DFT results

Formula  Case  Functional  Remark  Result
(101) face of α-cristobalite (SiO2) bearing 4.9 single silanols (≡Si–OH) per square nanometre  reaction O-SiH2I* + N2O → O-SiHI(OH)* + N2 (oxidant's insertion; following O-H* + SiH2I2 → O-SiH2I* + HI; the grafted Si is bonded to one O of the surface), A_cell = 1.63 nm²  r²SCAN+rVV10  not checked against measurements  reactant adsorption energy (negative if bound) -0.32 eV; reaction energy after byproduct desorption, relative to the separated reactants -4.13 eV; ΔE_rxn (separated reactants → separated products, best site found) -4.24 eV; ΔE_rxn from separated reactants to products still adsorbed on the surface -4.27 eV; desorption energy of the gaseous byproduct 0.14 eV
β-Si3N4(0001) with 6.0 NH2 and 6.0 NH per nm²  etch step (*N)SnF3 + HF(g) → *NH + SnF4(g) (HF breaking the last Sn-N back bond; once the site has reacted with 2 HF; Sn in place of the reacting Si atom; the site also has a dative bond to *NH; the site also has a dative bond to *NH2), 1.50 nm² cell  HSE06-D3(BJ)//r²SCAN+rVV10  not checked against measurements  reactant adsorption energy (negative if bound) -0.86 eV
GaAs(110) clean surface  reaction MeOH → OMe* + H* (dissociative adsorption), in-plane supercell area 1.35 nm²  r²SCAN+rVV10  not checked against measurements  adsorption energy before reaction (negative if bound) -1.02 eV; energy of reaction, from isolated reactants to product -0.07 eV; energy change from the separated reactants to the product, at the best site located -0.56 eV
Ge(100)-(2×1)-H with singly H-terminated dimer atoms  reaction Ge-H* + AlCl3 → Ge-AlCl2* + HCl (ligand exchange on a hydrogen-ended surface), in-plane supercell area 1.28 nm²  HSE06-D3(BJ)//r²SCAN+rVV10  not checked against measurements  adsorption energy before reaction (negative if bound) -1.05 eV
Si(100)-(2×1), with one H on each dimer atom  reaction Si-H* + CoCp2 → Si-C5H5* + CoH(C5H5) (ligand's swap with surface hydrogen), 1.18 nm² cell  RPBE//r²SCAN+rVV10  not checked against measurements  adsorption energy before reaction (negative if bound) 0.27 eV; net reaction energy including product desorption, from separated reactants to separated products 2.28 eV; reaction energy ΔE, separated reactants → separated products, at the most favorable site found 2.34 eV; reaction energy to the adsorbed product state, referenced to the separated reactants, before desorption 1.44 eV; desorption energy E_des (gaseous product) 0.84 eV
clean GaAs (110) facet  reaction Ga(CH3)3(g) → Ga(CH3)2* + CH3* (dissociative adsorption; Ga(CH3)2 goes to the Bi atom and CH3 to the Ga atom) at two bonded surface atoms (bare Ga and bare Bi), in-plane supercell area 1.35 nm²  HSE06-D3(BJ)//r²SCAN+rVV10  not checked against measurements  adsorption energy before reaction (negative if bound) -0.73 eV; energy of reaction, from isolated reactants to product -1.31 eV
hydroxylated α-Al2O3(0001) with 15.3 bridging OH per nm²  reaction O-SiH3* + H2O → O-SiH2(OH)* + H2 (co-reactant's ligand exchange; following O-H* + SiH3(NiPr2) → O-SiH3* + HNiPr2; the grafted Si is bonded to one O of the surface), A_cell = 1.37 nm²  RPBE//r²SCAN+rVV10  not checked against measurements  reactant adsorption energy (negative if bound) -0.25 eV; reaction energy after byproduct desorption, relative to the separated reactants -0.86 eV; ΔE_rxn from separated reactants to products still adsorbed on the surface -0.83 eV; desorption energy of the gaseous byproduct -0.03 eV
clean AlAs(001) with the β form of the centred (4×4) reconstruction  reaction In(CH3)3(g) → In(CH3)2* + CH3* (dissociative adsorption) at the two atoms of one dimer (bare As and bare As), the block's centre dimer, cell area 1.28 nm²  RPBE//r²SCAN+rVV10  not checked against measurements  reactant adsorption energy (negative if bound) 0.22 eV; energy of reaction from the separated reactants to the product, minimized over the sites tried -0.30 eV
clean InP(110) surface  etch step SOCl2(g) → 2 Cl (each on 1 In) + SO (on 1 In and 1 P) (SOCl2 breaking its S-Cl bond), 1.47 nm² slab cell  r²SCAN+rVV10  not checked against measurements  adsorption energy before reaction (negative if bound) -0.61 eV; reaction energy referenced to the separated reactants -2.38 eV
2×1-reconstructed Ge(001), otherwise H-terminated  reaction GeCl4(g) → GeCl3* + Cl* (dissociative adsorption; GeCl3 goes to the Ge atom and Cl to the Sn atom) at the two atoms of one dimer (bare Ge and bare Sn), in-plane supercell area 2.56 nm²  r²SCAN+rVV10  not checked against measurements  adsorption energy before reaction (negative if bound) -0.47 eV; energy change from the separated reactants to the product, at the best site located -2.39 eV
Si0.5Ge0.5(100)-(2×1), with one Cl on each dimer atom  etch step H(g) → H (on its neighbour Si), with the surface's Si-Si parted (the first reaction of H• near the Si-Si back bond of (*Ge)(*GeCl)(*Si)SiCl), 1.22 nm² slab cell  rev-vdW-DF2//r²SCAN+rVV10  not checked against measurements; one random arrangement of the alloy  adsorption energy before reaction (negative if bound) -0.07 eV; reaction energy referenced to the separated reactants -1.12 eV
bare Al(111)  reaction BCl3 → BCl2* + Cl* (dissociative adsorption), 1.10 nm² cell  r²SCAN+rVV10  not checked against measurements  adsorption energy before reaction (negative if bound) -0.51 eV; energy of reaction, from isolated reactants to product -0.58 eV; energy change from the separated reactants to the product, at the best site located -0.80 eV
α-AlF3(01-12) with one added AlF3 unit  ligand transfer F* + HI → I* + HF, which hands I to the added Al atom (originally bonded to 5 F), 1.92 nm² cell  RPBE//r²SCAN+rVV10  not checked against measurements  adsorption energy before reaction (negative if bound) -0.11 eV; reaction energy ΔE = E(separated products) − E(separated reactants) 0.47 eV; reaction energy to the adsorbed products, referenced to the separated reactants, excluding desorption 0.28 eV; desorption energy of the product molecule 0.19 eV
clean AlN(0001) slab with Al adatoms in 2×2 periodicity  reaction B(C2H5)3(g) → B(C2H5)2* + C2H5* (dissociative adsorption; B(C2H5)2 goes to the Al adatom and C2H5 to the Al rest atom) at an adatom and the nearest rest atom (bare Al and bare Al), A_cell = 1.00 nm²  HSE06-D3(BJ)//r²SCAN+rVV10  not checked against measurements  reactant adsorption energy (negative if bound) -1.73 eV; reaction energy ΔE_r with respect to the isolated reactants -1.36 eV
pristine GaSb(110)  etch step *Ga + *SbH2 + HCl(g) → *Ga-Cl + SbH3(g) (HCl turning SbH2 into SbH3; once the site has reacted with 2 HCl), A_cell = 1.58 nm²  RPBE//r²SCAN+rVV10  not checked against measurements  reactant adsorption energy (negative if bound) 0.00 eV; reaction energy ΔE_r (free reactants → free products) 0.36 eV; reaction energy ΔE at the most favourable site found (isolated reactants to isolated products) -0.50 eV; E(adsorbed products) − E(separated reactants) 0.65 eV
bare InAs(110)  etch step *In + *AsH2 + HBr(g) → *In-Br + AsH3(g) (HBr turning AsH2 into AsH3; once the site has reacted with 2 HBr), 1.57 nm² cell  r²SCAN+rVV10  not checked against measurements  reactant adsorption energy (negative if bound) -0.58 eV; reaction energy ΔE_r (free reactants → free products) -0.63 eV; reaction energy ΔE at the most favourable site found (isolated reactants to isolated products) -0.94 eV; E(adsorbed products) − E(separated reactants) -0.52 eV
amorphous Si2N2O with 1.7 NH2, 3.4 OH and 3.4 NH per nm²  etch step (*N)(*O)2Si(NH2) + H2O(g) → (*N)(*O)2Si(OH) + NH3(g) (H2O replacing NH2), at the Si that starts bonded to O at 1.63, O at 1.64, N at 1.71 and N at 1.72 Å, whose 1.71 Å bond breaks, 1.18 nm² cell  RPBE//r²SCAN+rVV10  not checked against measurements; one patch of a glass that a learned potential made; one site of one small amorphous model; the surface is metastable, as it has a lower form  reactant adsorption energy (negative if bound) -0.28 eV; reaction energy ΔE at the most favourable site found (isolated reactants to isolated products) -0.48 eV
fluorinated (-111)-oriented slab of monoclinic HfO2 with 18.3 × 10¹⁴ fluorine atoms per cm²  ligand transfer F* + SiHCl(CH3)2 → H* + SiFCl(CH3)2, which hands H to a top Hf atom (originally bonded to 5 F and 3 O), 1.31 nm² slab cell  r²SCAN+rVV10  not checked against measurements; the starting site has a lower form; the surface is metastable, as it has a lower form  adsorption energy before reaction (negative if bound) -0.65 eV; reaction energy to the adsorbed products, referenced to the separated reactants, excluding desorption 0.24 eV; ΔE (separated reactants → separated products, most stable surface structure found) 0.44 eV
beta-ZrF4 (100)  ligand transfer F* + B(CH3)3 → CH3* + BF(CH3)2, which hands CH3 to a top Zr atom (originally bonded to 6 F), 1.54 nm² slab cell  ωB97M-V//r²SCAN+rVV10  not checked against measurements  adsorption energy before reaction (negative if bound) -0.34 eV; reaction energy ΔE = E(separated products) − E(separated reactants) 0.75 eV; reaction energy to the adsorbed products, referenced to the separated reactants, excluding desorption -0.11 eV; desorption energy of the product molecule 0.87 eV
fluorine-passivated β-Ga2O3(010) with 11.6 fluorine atoms per nm²  ligand transfer F* + TiBr4 → Br* + TiFBr3, which hands Br to a top Ga atom (originally bonded to 3 F and 2 O), 1.37 nm² slab cell  ωB97M-V//r²SCAN+rVV10  not checked against measurements; the surface is metastable, as it has a lower form  adsorption energy before reaction (negative if bound) -1.52 eV; reaction energy ΔE = E(separated products) − E(separated reactants) -0.80 eV; reaction energy to the adsorbed products, referenced to the separated reactants, excluding desorption -1.36 eV; desorption energy of the product molecule 0.56 eV
otherwise hydrogen-terminated diamond(110)  reaction C2H2(g) → C2H2* (addition to dangling bonds; one C atom bonds to each site) at two top atoms that face each other across a trough (bare C and bare C), in-plane supercell area 1.07 nm²  ωB97M-V//r²SCAN+rVV10  not checked against measurements  adsorption energy before reaction (negative if bound) -0.28 eV; energy of reaction, from isolated reactants to product -5.04 eV
clean GaP(001)-2×4 with mixed dimers  reaction In(CH3)3(g) → In(CH3)2* + CH3* (dissociative adsorption; In(CH3)2 goes to the P atom and CH3 to the Ga atom) at the two atoms of one dimer (bare Ga and bare P), 2.36 nm² cell  rev-vdW-DF2//r²SCAN+rVV10  not checked against measurements  adsorption energy before reaction (negative if bound) -0.79 eV